Simulation summary

## the reaction ScCp3* → Sc(cyclo[CCHCHCHCH])Cp2* + H* on Al/Sc-terminated Al3Sc(111) precovered with 2.5 (Cp) per nm², 2.03 nm² cell
harmonic transition-state theory on rev-vdW-DF2 results
remark: this method missed its lab check on clean surfaces' barriers; the surface itself rearranges; an adsorbed state may be short-lived; only an estimate, as no saddle converged; may be too fast, as any rise to the separated fragments isn't counted
lg(k_fwd/s⁻¹) at 200 °C: 5.7
lg(k_fwd/s⁻¹) at 300 °C: 7.0
lg(k_fwd/s⁻¹) at 400 °C: 8.0

## Hf0.5Zr0.5O2 + 12.5 at.% Al + 6.25 at.% W (cation basis), orthorhombic Pbca, antipolar, stress-free, one quasi-random Hf13Zr13Al4W2O64 cell
DFT-PBEsol results
remark: not checked against measurements
relative energy (polar Pca2_1 phase = 0): 22.3 meV per formula unit

## N substituting for O near the a-HfO2/a-InGaZn4O7 interface, 1.7 Å into the amorphous HfO2 from interface 2, at a site bonded to 3 Hf
HISS results
remark: one site in one model; a metastable level in HSE06; includes a wider rearrangement of the stack; the same calculation in HSE06 missed its lab check
E(0/-1) − EV, with EV of amorphous InGaZn4O7: 2.39 eV

## dissociation of adsorbed N2H4 into adsorbed NH2NH and H on (CH3)3CN-precovered Mo(321) (3.0 (CH3)3CN per nm²), 1.67 nm² cell
optB88-vdW//rev-vdW-DF2 results
remark: not checked against measurements; the layer rearranges into a lower form than its reference; the layer has a lower arrangement that the search missed; the search may have missed a lower arrangement of the layer
reaction energy at infinite separation of the adsorbed species: -1.14 eV

## solid Bi2(Et)4, molecular crystal, space group P21/c, 2 formula units per primitive cell
r2SCAN-D4//rev-vdW-DF2 results
remark: the same calculation in rev-vdW-DF2 missed its lab check on differences between like compounds; melting and decomposition are ignored; this method overstates metal-organics' vapor pressures, on average over tenfold
common logarithm of the equilibrium vapor pressure in Pa at 0 °C: 0.3
common logarithm of the equilibrium vapor pressure in Pa at 25 °C: 1.8
common logarithm of the equilibrium vapor pressure in Pa at 50 °C: 3.0
common logarithm of the equilibrium vapor pressure in Pa at 100 °C: 4.9
temperature at which the vapour pressure of the solid reaches 1 Torr: 305 K

## uncovered (110) face of tungsten, C atom (bonded to 3 H and C) of intact adsorbed Pt(MeCp)Me3, coverage 0.88 per nm²
r2SCAN+rVV10 results
remark: partly dissociated, with a bond stretched by over 18%; at best metastable, as a reacted form is lower
minimum C–H bond length: 1.09 Å
largest bond length d(C–H): 1.11 Å
bond length d(C-C): 1.50 Å
vertical distance above the highest heavy atom of the adsorbate-free surface: 2.9 Å

## single S_Si defect in the first atomic layer of Ni/Si-terminated NiSi(010), axes b < a < c
BEEF-vdW on rescaled rev-vdW-DF2 geometries results
remark: the same calculation in rev-vdW-DF2 missed its lab check on pure metals
ΔE for host + H2S(g) → host with S replacing one Si + H2(g) + Si(s): -0.70 eV
energy of the impurity at this site relative to the same kind of site 5.0 Å deep (negative means more stable here): -1.78 eV

## non-crystalline In–Ga–Zn oxide with [In]:[Ga]:[Zn] = 2:1:2, Zn atom (neighbours O at 1.91, 1.93 and 2.05 Å; H at 1.70 Å; nearest metal Zn at 2.52 Å; 1.7 Å from the defect) at an O vacancy holding one H (charge +1; as H on metal; the missing O was bonded to 1 In and 3 Zn; nearest metals Zn at 1.9 Å, Zn at 2.3 Å, Zn at 2.5 Å, In at 2.8 Å and Zn at 3.8 Å)
DFT-r2SCAN results
remark: such values missed their lab check; a learned potential made the glass; the sign means little, as η is near 1
C_Q (e²qQ/h) of ⁶⁷Zn: 19.9 MHz
electric field gradient asymmetry parameter: 0.98

## low-density a-InGaZnO4 (ρ = 5.24 g/cm³), In atom (bonded to 6 O; 3.35 Å from the defect) at an O vacancy holding one H (charge -1; as H on metal; the missing O was bonded to 2 In and 1 Zn; nearest metals In at 1.5 Å, In at 1.8 Å, Zn at 2.1 Å, Ga at 3.3 Å and Zn at 3.5 Å)
LAK on r2SCAN geometries results
remark: such values missed their lab check, which had only other elements; a learned potential made the glass; it may ionize in a larger cell; metals trap two of the electrons, and in HSE06 such forms are almost never as stable as charge +1
¹¹⁵In nuclear quadrupole coupling constant (C_Q): -114 MHz

## surface step Si3H8* + Cl* → SiH3SiH2SiH2* + HCl* on Si-terminated tetragonal MoSi2(112) with 8.1 Cl per nm² already adsorbed, 1.24 nm² cell
harmonic transition-state theory on r2SCAN+rVV10//rev-vdW-DF2 results
remark: the same calculation in rev-vdW-DF2 missed its lab check on clean surfaces' barriers; the surface itself rearranges; the layer has a lower arrangement that the search missed; the barrier may be too high, as the path starts above the reactants' lowest state; the layer rearranges into a higher form than its reference, and a lower one may exist; may include a further rebuilding of the surface
log10 of the site-normalized forward rate constant in s⁻¹ at unit coverages, 200 °C: -8.4
log10 of the site-normalized forward rate constant in s⁻¹ at unit coverages, 300 °C: -4.8
log10 of the site-normalized forward rate constant in s⁻¹ at unit coverages, 400 °C: -2.2

## SiO2(101) (α-cristobalite, 4.9 single silanols/nm²), band of the bend of OH bonded to Si (mixed with the Si-O stretch of OH bonded to Si; the lower in wavenumber of 2 such; 3 modes per cell) at the reacting site after the step O-H* + Hf(OiPr)4 → O-Hf(OiPr)3* + iPrOH, 1.6 nm² cell
DFT-PBEsol results
remark: not checked against measurements; another conformer than in r2SCAN+rVV10; the product may have lower forms; rough, from few k-points
in-plane infrared intensity Ix + Iy per cell: 170 km/mol

## HfSiO4 (I41/amd), Fe on Hf's site, charge 0, spin 3, about C1 symmetry, nucleus: Hf with 8 O at 2.07 to 2.29 Å, 3.83 Å from the atom with the most spin
DD-PBE0 on HSE06 geometries results
remark: the ground state is unsure
Voronoi spin population of the atom: -0.011 electrons

## cleavage of the Si-N bond in Si(NHSiH3)2F-NHSiH3 (Si3N4 cluster model) by aqueous HF in the presence of H3PO4, 3 further explicit waters, etchant at 1 mol/L, its parts already together, associative path
ωB97M-V/C-PCM//B3LYP-D4 results
remark: this method missed its lab check
free energy ΔG of the fourth reaction intermediate referenced to infinitely separated reactants (adduct, 25 °C): 9.9 kJ mol⁻¹
Gibbs free energy of the fifth intermediate (adduct) relative to the separated reactants at 25 °C: -40.0 kJ mol⁻¹

## H3PO4-assisted hydrolysis of the Ge–Ge bond in the germanium cluster model Ge(OH)3-GeH3 in aqueous solution, 3 further explicit waters, etchant at 1 mol/L, associative path
ωB97M-V/C-PCM//B3LYP-D4 results
remark: this method missed its lab check; the change with temperature is unreliable; ωB97M-V's barriers for Ge and SiGe are far above those from measured etch rates
log10(k_Eyring/s⁻¹) per bond at 80 °C with 1 mol/L etchant: -14.1
log10(k_Eyring/s⁻¹) per bond at 160 °C with 1 mol/L etchant: -11.2

## 2H-WSe2 (P6_3/mmc, hexagonal), P replacing Se, 2H polytype, at the measured lattice, charge -1, C3v symmetry, local vibrational mode: the 2nd highest of 2, 2-fold degenerate
DFT-PBEsol results
harmonic vibrational frequency: 333 cm^-1

## Sb-site-doped InSb (F-43m) with 2.3×10²⁰ C atoms per cm³ (1.56% of that sublattice), periodic array of neutral dopants, at the undoped r2SCAN+rVV10 lattice, no spin-orbit coupling
LAK on r2SCAN geometries results
remark: not checked against measurements
E(lowest split CBM level, doped) − E_CBM(undoped): -0.132 eV
spectral weight of the lowest level of the split conduction band edge: 86 %
energy shift on doping of the second-lowest component of the split conduction band minimum: 0.477 eV
spectral weight of the second-lowest level of the split conduction band edge: 10 %